Simulation summary

PBE0-D3(BJ) predicts that the gas-phase reaction PdMe2(tmeda) → PdMe(tmeda) + Me (tmeda: tetramethylethylenediamine) has a Pd-C bond length to the leaving ligand in the reactant of 2.015 Å, a total Wiberg-Mayer bond index to the leaving ligand of 0.73, a relaxed bond stiffness (inverse compliance) of the bond being cleaved of 221 N/m, a net charge on the dissociating ligand in the undissociated reactant from Bader analysis of -0.27 e and an unrelaxed electronic dissociation energy of 307 kJ/mol. PBE0-D3(BJ) predicts that the gas-phase reaction PdMe2(PMe3)2 → PdMe(PMe3)2 + Me has a Pd-C bond length to the leaving ligand in the reactant of 2.091 Å, a total Wiberg-Mayer bond index to the leaving ligand of 0.55, a relaxed bond stiffness (inverse compliance) of the bond being cleaved of 180 N/m, a net charge on the dissociating ligand in the undissociated reactant from Bader analysis of -0.30 e and an unrelaxed electronic dissociation energy of 290 kJ/mol.